## amorphous ternary oxide containing gallium and zinc in a mole ratio of 2 to 1, Ga atom (bonded to 4 O; 3.71 Å from the defect) at an O vacancy (charge +2; the missing O was bonded to 3 Ga; nearest metals Ga at 2.0 Å, Ga at 2.5 Å, Ga at 3.1 Å, Ga at 3.5 Å and Ga at 3.5 Å)
DFT-r2SCAN results
remark: not checked against measurements; a learned potential made the glass; without the cell's charged background, about 0.2 eV higher per unit of positive charge; with the core hole its sign may differ
initial-state Ga 1s binding-energy shift (relative to its element's mean in the defect-free film): -0.23 eV
initial-state Ga 1s binding-energy shift (relative to the same atom without the defect): -0.17 eV

## amorphous ternary oxide containing indium and gallium in a mole ratio of 1 to 5, Ga atom (bonded to 4 O; to 5 O without the defect; 3.41 Å from the defect) at interstitial H (charge +1; as a hydroxyl; nearest metals Ga at 2.4 Å, Ga at 2.6 Å, Ga at 2.9 Å, Ga at 2.9 Å and In at 3.1 Å)
DFT-r2SCAN results
remark: not checked against measurements; a learned potential made the glass; includes a lasting rearrangement of the glass; without the cell's charged background, about 0.2 eV higher per unit of positive charge; with the core hole its sign may differ
initial-state Ga 1s binding-energy shift (relative to its element's mean in the defect-free film): -0.34 eV
initial-state Ga 1s binding-energy shift (relative to the same atom without the defect): 0.16 eV